[DFT (PBEsol)] SrMgAgSi2 (I-4m2): formation enthalpy = -0.39 eV per atom